Crystal, Case, Theory, Remark, "Si 2p core-level shift in the initial-state approximation, with respect to the same atom in the absence of the defect [eV]"
HfO2/SiO2 on Si0.75Ge0.25(001) strained to Si, "Si atom (bonded to 1 O at 1.63 Å, 1 S at 1.99 Å and 2 Ge at 2.45 to 2.46 Å; bonded to the added S; 0.1 Å into the Si0.75Ge0.25 from the Si0.75Ge0.25/SiO2 interface at the channel's lower face) at a Si dangling bond (backed by two Ge and one O) with added S (charge 0; spin moment 1 μB; 0.8 Å into the amorphous SiO2 from the Si0.75Ge0.25/SiO2 interface at the channel's lower face) in a stack", PBEsol ΔSCF on HSE06 geometries, atoms' shifts narrowly missed their lab check; one small model of the interface; the alloy is an ordered stand-in; the frozen core made Si's shifts 12% too large in test molecules, -0.11